DFT results

Formula & Symmetry & Functional & Result \\
\hline
Mg2AgAl & Pmmm & DFT (r2SCAN) & CIELAB lightness L* 94; redness (a*) -2; b* (CIELAB color) 2; chroma in the CIE L*a*b* colour space 3 \\
LaRhGeO & P4/nmm & DFT (r2SCAN) & interband ε_2 at 3 eV 8.2; interband ε_2 at 5 eV 5.1 \\
La₂MnCdAs₂O₂ & P-4m2 & DFT (r2SCAN) & ab-plane effective electron mass 0.44 m0; effective mass of electrons along the crystallographic c axis 9.3 m0 \\
Fe₅Si₃ & I4/mcm & DFT (r2SCAN) & Fe 3d projected DOS at the Fermi level (states/eV per Fe atom) 0.51; Si 3p projected DOS at the Fermi level (states/eV per Si atom) 0.078 \\
Cs₂LuScS₄ & P-3m1 & DFT (r2SCAN) & r²SCAN energy gap without spin-orbit interaction 2.15 eV \\
C₅H₈ClNO₃ & P2₁2₁2₁ & r2SCAN+rVV10 & minimum hydrogen–nitrogen bond distance d_min 1.02 Å; minimum hydrogen–oxygen bond distance d_min 1.02 Å; minimum carbon–hydrogen bond distance d_min 1.09 Å; minimum carbon–oxygen bond distance d_min 1.22 Å; minimum carbon–chlorine bond distance d_min 1.82 Å \\
Y₃Pd₃Cu₂ & Cmcm & DFT (r2SCAN) & electronic DOS at the Fermi energy 0.52 per eV per atom \\
Ba₈Ag₂Sn & P1 & DFT (r2SCAN) & heat of formation -0.24 eV/atom \\